SiMe3F adsorbed on bare cubic TaN(100), distorted, molecularly adsorbed at 0.65 per nm²
functional: r2SCAN+rVV10
remark: the thin slab distorts; the surface is metastable, as it has a lower form; at best metastable, as a reacted form is lower in r2SCAN+rVV10
shortest F-Ta bond length between adsorbate and surface: 2.28 Å
largest Si-F bond length change, adsorbed minus free molecule: 0.047 Å